Calculated properties

1. MgAgInSeS2 [Cm]: r²SCAN (remark: doubtful) harmonic mean of the directional hole effective masses 1.037 m0